Computed values

Within vdW-DF, orthorhombic InZrF₅ (Imm2) is found to have a ΔEf of -3.38 eV atom⁻¹.

hexagonal CsNaY₂Se₄ (P-6m2) was studied in r²SCANh, where its calculated band-gap energy equals 2.81 eV.

Within AM05, monoclinic Cd₂Zn₂S₃Se (Pm) is found to have a hole eff. mass (directional harmonic avg.) of 0.343 m_e.

Within DFT (LDA), cubic Ba₂ScSnO₆ (Fm-3m) is found to have a compression modulus of 152 GPa.

orthorhombic MoNi (Pmma) (on the lattice of MoPt) was studied in DFT-PBEsol (remark: without LO-TO splitting), where its ω_max(Γ) equals 158 1/cm.

Within PET-OMat-S (machine-learned potential), Pd3Cu (I4/mmm) is found to have a ΔEf of -0.07 eV atom⁻¹.

Within rSCAN, orthorhombic Sc₂Se₂Te (Immm) is found to have a hole eff. mass (directional harmonic avg.) of 0.253 m_e.

tetragonal Al₅As₄Sb (I-4m2) (-0.5% uniaxial strain along [001]) was studied in DFT (r2SCAN), where its lowest optical phonon frequency at Γ (imaginary shown as negative) equals 64.72 1/cm, its κl,avg (300 K) equals 47.94 W/(m K), its phonon thermal conductivity κph in the plane normal to c at 300 K equals 57.18 W/(m K) and its directionally averaged lattice thermal conductivity at 300 K without isotope scattering equals 48.46 W/(m K).